{"compound": "Ag2TeI4", "space_group": "I4/m", "system": "point defect As_Te, substitution level 1/4", "method": "HSE06", "computed largest energy gap near the Fermi level [eV]": 1.698, "computed E_gap (HOMO-LUMO) [eV]": 1.698, "total spin magnetic moment of the cell [μB]": 1, "largest on-site spin moment [μB]": 0.424}
{"compound": "Ca2CrNbO6", "space_group": "P21/c", "system": "(010) surface, 8.2 Å film", "method": "r²SCAN", "remark": "not the ground state", "largest on-site spin moment [μB]": 2.514}
{"compound": "CoPd2Pt2Ni4", "space_group": "Imm2", "method": "PBEsol+DMFT", "largest local d moment surviving at long times in the paramagnet [μB]": 1.657, "largest instantaneous d-shell moment m_inst [μB]": 1.922, "m*/m_band": 2.800}
{"compound": "In3Ga3As4Sb2", "space_group": "Pmm2", "system": "point defect Sn_Sb (next to 4 In), substitution level 1/4", "method": "LDA", "remark": "doubtful: it includes the strain energy of another functional's geometry", "energy of substitution [eV]": 0.4}
{"compound": "La2Au4Al3Si", "space_group": "P-4m2", "method": "r²SCAN+D3(BJ)-ATM+SOC", "average DOS within approximately ±0.4 eV of the Fermi level [states/eV per atom]": 0.461}
{"compound": "Hf2ZrSn2Se10", "space_group": "P-3m1", "system": "neutral point defect Zr_Sn, 45-atom cell, chemical potentials of the pure elements", "method": "PET-OMat-S+D3(BJ) (machine-learned potential)", "energy of formation [eV]": -2.3}
{"compound": "Ga4Al4NP7", "space_group": "P1", "system": "point defect Cd_Ga (site 1 of 4), substitution level 1/8", "method": "PBEsol", "remark": "doubtful: it relaxed to a cell whose proportions differ from the given one's by over 8%", "energy of substitution [eV]": 1.6}
{"compound": "Zr2AuZn", "space_group": "I4/mmm", "system": "neutral point defect v_Zn, 32-site supercell", "method": "PBEsol", "average DOS within approximately ±0.4 eV of the Fermi level [states/eV per atom]": 0.926}